Simulation summary

1. NbLuO₄ [P4/mmm]: r2SCAN compression modulus 248 GPa